According to transition-state theory on optB88-vdW//r2SCAN+rVV10, the reaction AlMe2(OiPr) → C5H12AlO* + H* (by C-H scission; AlMe2(OiPr) = isopropoxodimethylaluminium) at a full inhibitor layer of acetic acid (bound by AcOH → C2H3O2* + ½ H2; 6.7 per nm²) on bare Cu(111) (1.48 nm² cell, gas at 10 Pa) (remark: not checked against measurements; assumes that the H is carried off; the inhibitors move aside, over an unknown barrier; with estimated vibrations) has a log10 of the net rate per site in s⁻¹ at 150 °C, ignoring competing reactions of -15.3, a log10 of the net rate per site in s⁻¹ at 250 °C, ignoring competing reactions of -12.7 and a log10 of the net rate per site in s⁻¹ at 350 °C, ignoring competing reactions of -10.8.
According to PBEsol, gadolinium-doped Hf$_{0.5}$Zr$_{0.5}$O$_{2}$ in the polar Pca2_1 phase, Gd on 6.25% of cation sites with compensating V_O on 1.56% of O sites (ε$_{biax}$ = +1%, (001) film, one Hf$_{15}$Zr$_{15}$Gd$_{2}$O$_{63}$ SQS, monodomain, axes: 1 long, 3 along P (P = 0 in fluorite)) (remark: not checked against measurements) has a second-order elastic constant C44 of 79 GPa, a second-order elastic constant C55 of 69 GPa and a second-order elastic constant C66 of 102 GPa.
According to HSE06-D3(BJ)//r2SCAN+rVV10, the reaction O-H* + Hf(NMe2)4 → O-Hf(NMe2)3* + HNMe2 (Hf(NMe2)4 = tetrakis(dimethylamido)hafnium) at a full inhibitor layer of (dimethylamino)trimethylsilane (bound by SiMe3(NMe2) + H* → SiC3H9* + C2H7N; 2.0 per nm²) on β-Si$_{3}$N$_{4}$(0001) with 6.0 OH/nm² and 6.0 NH/nm² (in-plane cell area 1.50 nm²) (remark: not checked against measurements; the slab has a lower form) has an E(adsorbed products) − E(separated reactants) of 0.23 eV and an E(separated products) − E(separated reactants) of -0.10 eV.
According to HSE06 ΔSCF on r2SCAN+rVV10 geometries, a surface N atom (bonded to 3 Al, and to Si of the adsorbate; 0.2 Å above the adsorbate-free surface's top heavy atom) beside reacted SiCl4 (split into Cl3Si (on Al and N) and Cl (on Al)) on bare AlN(10-10) surface (at a coverage of 1.08/nm²) (remark: its lab check passed, but had no case like this; other products may be lower) has a binding energy E$_{b}$ of the nitrogen 1s level with respect to the vacuum level of the surface without adsorbates (calibrated to one measured line) of 402.67 eV and a N 1s relative binding energy (substrate line set to zero) of 1.55 eV.
At the LDA level, an α-In2Se3-type monolayer of In2Se3 (in a form that is polar, but stacked as AbBaC, on its own relaxed lattice) (remark: not checked against measurements) shows an energy relative to the polar phase of 10.61 meV per 5-atom cell.
According to harmonic transition-state theory on optB88-vdW//rev-vdW-DF2, the dissociation step Mo(HCl)(NH)Cl$_{3}$(ad) → Mo(NH)Cl$_{3}$(ad) + HCl(ad) on β-Mo$_{2}$N(001) with mixed Mo/N termination (remark: the same calculation in rev-vdW-DF2 missed its lab check on barriers; the program warned about an electronic state; only an estimate, as no saddle converged) has a log₁₀(k_−1/s⁻¹), reverse step, per site with θ = 1 for each reacting adsorbate, T = 300 °C of 8.6.
At the TASK on r2SCAN geometries level, the F-43m GaAs host with zinc incorporated at 3.7% of the gallium lattice positions (8.1×10²⁰ cm⁻³) (neutral dopants in a periodic supercell, undoped r2SCAN lattice parameters, without SOC) (remark: the same calculation in HSE06 missed its lab check) shows a theoretical E$_{g}$(charged) − E$_{g}$(neutral) for the undoped host with as many holes in jellium of 0.009 eV, an increase in the optical gap ΔE$_{g}$,opt (undoped host, equal hole density in jellium) of 0.473 eV, an optical mass m$_{opt}$ with the acceptors replaced by host atoms and jellium at the same hole count of 0.406 m₀ and an unscreened plasma energy of the undoped host at the same hole concentration with a jellium background of 1.66 eV.
At the r2SCAN+rVV10 level, the reaction SiCl2(g) → SiCl2* (addition to dangling bonds; the Si atom bridges the two sites) at two bonded surface atoms (bare Si and bare C) on otherwise H-covered 4H-SiC(11-20) (1.07 nm² cell) (remark: not checked against measurements) shows an E(product) − E(separated reactants) of -2.22 eV.
According to r²SCAN, an O atom (bonded to 3 In and 1 Ga; 3.20 Å from the defect) at an O vacancy (charge 0; the missing O was bonded to 3 In and 1 Ga; nearest metals Ga at 1.5 Å, In at 1.8 Å, In at 2.4 Å, In at 3.3 Å and Ga at 3.3 Å) in a-InGaO (In:Ga = 3:1) (remark: such values missed their lab check; a learned potential made the glass) has a ¹⁷O QCC (C_Q) of 2.79 MHz and an asymmetry η$_{Q}$ of the quadrupole coupling tensor of 0.74.
At the ωB97M-V/SMD//B3LYP-D4 with no outer waters level, [Cu(C$_{6}$H$_{5}$N$_{3}$)(H$_{2}$O)$_{5}$]²⁺ in aqueous solution (octahedral, doublet, ligand bound by 1 ring N, protonated at ring N; ligand, in any protonation state: benzotriazole) (remark: a structure keeps a stray imaginary mode) shows a HOMO energy of -9.404 eV, an energy of the lowest unoccupied molecular orbital (which may be diffuse) of -1.060 eV, a ΔG$_{solv}$ (implicit solvent) of -802.2 kJ/mol and a molecular dipole moment referenced to the center of mass of 9.96 D.
At the RPBE on rescaled r2SCAN geometries level, a freestanding (100) thin film (t = 1.16 nm) of TaP (I4$_{1}$md) (7 monolayers) (remark: not checked against measurements) shows an energy per atom relative to the bulk crystal at 0 K of 0.438 eV per atom and a (E − E$_{bulk}$)/A at 0 K (A the nominal surface area) of 2.55 J/m^2.
At the a mean-field microkinetic model on optB88-vdW//rev-vdW-DF2 (worse than guessing on published processes) level, the CoCp(CO)2/SiH$_{3}$N(CH$_{3}$)$_{2}$ thermal ALD process for CoSi on Co/Si-terminated CoSi(100) (doses: 10 Pa for 2 s then 100 Pa for 10 s, with 5 s purges) (remark: this model missed its lab check; growth from the precursor alone may be false; the model has no sink for the precursor's carbon, so any that stays limits growth; no growth of CoSi, with solid C favoured; that may be false, as this functional puts deposition too far uphill) shows a net areal density of Co atoms added per cycle at 100 °C of 0.00 atoms/nm², a net areal density of Si atoms added per cycle at 100 °C of 0.00 atoms/nm², a net areal density of Co atoms added per cycle at 200 °C of 0.00 atoms/nm², a net areal density of Si atoms added per cycle at 200 °C of 0.00 atoms/nm², a net areal density of Co atoms added per cycle at 300 °C of 0.00 atoms/nm² and a net areal density of Si atoms added per cycle at 300 °C of 0.00 atoms/nm².
According to transition-state theory on optB88-vdW//r2SCAN+rVV10, WCl5 adsorbed on a full inhibitor layer of acetylacetone (enol) (bound by Hacac + OH* → C5H7O2* + H2O; 3.6 per nm²), less one molecule per cell, on amorphous Al2O3 with 7.2 OH per nm² (1.11 nm² cell, gas at 10 Pa) (remark: not checked against measurements; one patch of a glass that a learned potential made; the slab has a lower form; with estimated vibrations) has a log10(equilibrium coverage) of the molecularly adsorbed species at 400 °C, as a fraction of sites and with reactions neglected of -5.8.
At the HSE06 on r2SCAN+rVV10 geometries level, strontium-doped ZrO$_{2}$ in the polar Pca2_1 phase, Sr on 3.12% of cation sites with compensating V_O on 1.56% of O sites (film orientation (111), biaxial strain +3%, one Zr$_{31}$SrO$_{63}$ SQS, switching path: uniform, polar ↔ spacer layer swap) shows a theoretical band gap E$_{g}$ (at the transition state) of 5.3 eV.
According to HSE06, V_Ge near the SiO$_{2}$/Si$_{0.75}$Ge$_{0.25}$(001) interface with Si$_{0.75}$Ge$_{0.25}$ coherently strained to Si (6.3 Å deep in Si$_{0.75}$Ge$_{0.25}$ from interface 1, site coordinated by 1 Ge and 3 Si) (remark: one site in one model) has a net spin magnetic moment in charge state +1 of 1 μ_B, a minimum cross-vacancy Si-Ge distance, q = +1 of 3.00 Å and a maximum on-site spin moment from Hirshfeld partitioning, on Si, charge state +1 of 0.45 μ_B.
At the harmonic transition-state theory on rev-vdW-DF2 level, *CH$_{3}$C(O)CHC(CH$_{2}$)O → *CH$_{3}$C(O)CHC(CH)O + *H on CoSi$_{2}$(111) (Si-terminated) (remark: this method missed its lab check on barriers; the surface itself rearranges) shows a log10(k$_{f}$/s⁻¹) at 200 °C of 5.6, a log10(k$_{f}$/s⁻¹) at 300 °C of 6.9, a log10(k$_{f}$/s⁻¹) at 400 °C of 7.8 and a log₁₀(k_−1/s⁻¹), reverse step, per site with θ = 1 for each reacting adsorbate, T = 300 °C of 5.8.
At the rev-vdW-DF2 level, the elementary step CH$_{3}$C(CH)OH* + * → CH$_{2}$C(CH)OH* + H* on Ni(111) (remark: this method missed its lab check) shows a forward barrier E$_{a}$,fwd, referenced to the adsorbed reactant of 0.65 eV.
At the HSE06 level, near-interface oxygen vacancy in a-ZrO$_{2}$/a-SiO$_{2}$ (1.2 Å into the amorphous ZrO2 from interface 1, total charge +1, reaction: H in the O vacancy → the vacancy + H on a nearby anion) (remark: one path at one site in one model; an end point may not be fully relaxed; the products have a lower arrangement; not checked against measurements) shows a ΔE$_{rxn}$ of 2.37 eV.
According to r2SCAN+rVV10, an SnS-type monolayer of SnSe (at +2% biaxial strain, in a form with no polar shift, on the polar form's lattice) (remark: not checked against measurements) has an E$_{tot}$ w.r.t. the polar form of 132.00 meV per 4-atom cell.
According to PBE0-D3(BJ), gaseous SiH3(nPr) has a r(Si-H) between the central atom and the ligand of 1.489 Å, a r(Si-C) between the central atom and the ligand of 1.875 Å, an IAO net atomic charge on the central silicon atom of 0.64 e and a Bader charge of the central Si atom of 2.71 e.
At the r2SCAN+rVV10 level, tetrakis(dimethylamido)hafnium adsorbed on a full inhibitor layer of butylphosphonic acid (bound by BuPO3H2 + H* → PC4H10O3* + H2; 5.1 per nm²) on dimerized Si(100)-(2×1) surface saturated with one H atom per dimer atom (in-plane cell area 1.18 nm²) (remark: not checked against measurements) shows a molecular adsorption energy (negative if bound) of -0.74 eV.
According to rev-vdW-DF2, CH$_{3}$CH(CH$_{3}$)NCCH$_{2}$* dissociation into CH$_{3}$CH(CH$_{3}$)N* and CH$_{2}$C* on the Al/Ni-terminated NiAl(110) surface has a C-N bond length in the transition state (breaking bond) of 1.92 Å, an imaginary frequency of the transition state (magnitude, rigid slab) of 450 1/cm, a net Bader charge of the adsorbate at the transition state of -1.77 e and a ZPE difference between transition state and initial state of -0.07 eV.
According to r²SCAN, the (O$_\text{C}$ + C$_\text{i}$) complex in C (Fd-3m) (lowest-energy configuration for each charge state) has a relaxation volume in charge state 0 of 10.0 Å³, a minimum dE_f/dε over defect orientations for biaxial tensile strain in the (001) plane, charge state 0 of -504 meV/%, a (dE_f/dε_∥)_max over orientations, (001) biaxial strain, tension positive, q = 0 of -502 meV/%, a minimum ∂E$_{form}$/∂ε over orientations, uniaxial tension along [110] with lateral relaxation, charge state 0 of -453 meV/% and a rate of change of the formation energy with uniaxial-stress tensile strain along [110], q = 0, highest value over orientations of -44 meV/%.
According to r2SCAN+rVV10, Si$_{2}$H$_{6}$ on Ir(111) bearing a (2×2) quarter layer of O at fcc sites (coverage 0.98 per nm², reacted: split into SiOH (with O from the surface, on Ir), 4 × H (on Ir) and SiH (on Ir and O), 4 Si-H and 1 Si-Si bonds opened) has an adsorbate-induced work-function shift, Δφ of -0.54 eV.